First-principles data

At the PBEsol level, a (111)-oriented surface of As1 Mg1 Pd1 [F4̄3m, no. 216] shows a surface energy σ of 0.9 J/m2. At the r2SCAN level, a (112̄0)-oriented surface of Ca1 Pd5 [P6/mmm, no. 191] shows a surface energy σ of 1.4 J/m2. At the r2SCAN level, a (001)-oriented surface of Be1 F4 Li1 Na1 [I4̄, no. 82] shows a surface energy σ of 0.3 J/m2. According to r2SCAN+rVV10, the (01-16) surface of WB2S4 [P3m1] (remark: may be polar) has a surface energy σ of 0.9 J/m2. At the PBEsol level, a (423̄)-oriented surface of Cu5 Li2 S5 [C2, no. 5] shows a surface energy σ of 0.5 J/m2. At the r2SCAN+rVV10 level, a (111)-oriented surface of cubic Laves phase TaCr₂ (nonmagnetic calculation) shows a surface energy σ of 4.0 J/m2. According to r2SCAN, a (011̄3)-oriented surface of C1 Mo1 N1 Ta1 [P3m1, no. 156] has a surface energy σ of 3.2 J/m2. At the r2SCAN+rVV10 level, the (110) surface of TlTe3 [Im-3m] shows a surface energy σ of 0.2 J/m2. According to r2SCAN, the (211) surface of Be7B3 [Im-3m] has a surface energy σ of 1.1 J/m2. According to PBEsol, a (001)-oriented surface of B2 Ni1 Re1 Ta1 [Imm2, no. 44] (nonmagnetic calculation) has a surface energy σ of 3.6 J/m2. At the r2SCAN level, a (311)-oriented surface of B6 Sc2 W1 [Pbam, no. 55] shows a surface energy σ of 2.5 J/m2. At the r2SCAN level, a (001)-oriented surface of Ga1 S3 Y4 [I4/mmm, no. 139] shows a surface energy σ of 0.8 J/m2. At the r2SCAN+rVV10 level, the (1-20) surface of Ga3OCl5 [P-1] shows a surface energy σ of 0.2 J/m2. According to r2SCAN, a (0001)-oriented surface of Au3 Rb3 Zn4 [P3̄m1, no. 164] has a surface energy σ of 0.3 J/m2. According to r2SCAN, a (111)-oriented surface of O12 Sb5 Y3 [I4̄3m, no. 217] has a surface energy σ of 0.9 J/m2. According to r2SCAN, a (112)-oriented surface of Cu1 Si1 Ta1 [Pnma, no. 62] has a surface energy σ of 2.1 J/m2. At the r2SCAN level, a (110)-oriented surface of B2 N3 Ni2 Y3 [I4/mmm, no. 139] (nonmagnetic calculation) shows a surface energy σ of 1.5 J/m2. At the r2SCAN level, the (10-14) surface of ScIn(BO3)2 [R-3] shows a surface energy σ of 0.9 J/m2. At the r2SCAN level, a (022̄1)-oriented surface of Ge5 Nb19 [P3̄, no. 147] shows a surface energy σ of 2.3 J/m2. At the r2SCAN level, a (150)-oriented surface of Al1 B1 Ru1 [Cmcm, no. 63] shows a surface energy σ of 1.1 J/m2. According to r2SCAN, a (114)-oriented surface of Be3 P2 Se2 Si1 [P4̄m2, no. 115] has a surface energy σ of 0.9 J/m2. According to r2SCAN, a (110)-oriented surface of Ba4 O19 Tc6 [I23, no. 197] has a surface energy σ of 0.7 J/m2. At the r2SCAN+rVV10 level, the (10-10) surface of LiInSi [P63mc] shows a surface energy σ of 0.8 J/m2. At the r2SCAN+rVV10 level, the (021) surface of Sr2Ag4Nb3O10 [Cmmm] shows a surface energy σ of 1.2 J/m2. At the r2SCAN level, a (111)-oriented surface of nickel(II) chromate (NiCrO₄) [Cmcm, no. 63] shows a surface energy σ of 0.8 J/m2. According to r2SCAN+rVV10, a (101̄1)-oriented surface of Au1 Sr2 Te1 [R3̄m, no. 166] has a surface energy σ of 0.7 J/m2. According to r2SCAN, a (010)-oriented surface of As39 B39 Ge1 Si1 [Pmm2, no. 25] has a surface energy σ of 1.5 J/m2. According to r2SCAN+rVV10, the (110) surface of Cu2S [Pn-3m] has a surface energy σ of 0.2 J/m2. At the r2SCAN level, a (101̄1)-oriented surface of barium metaantimonate (BaSb₂O₆) [P3̄1m, no. 162] shows a surface energy σ of 0.9 J/m2. At the r2SCAN level, a (116̄)-oriented surface of Hf2 Nb9 Tc1 [C2/m, no. 12] shows a surface energy σ of 2.2 J/m2. At the r2SCAN level, a (102)-oriented surface of Co3 Ge2 Mn2 P1 V1 [Amm2, no. 38] shows a surface energy σ of 1.6 J/m2. According to r2SCAN+rVV10, a (103)-oriented surface of As3 Sb1 Sn2 [I4/mmm, no. 139] has a surface energy σ of 0.5 J/m2.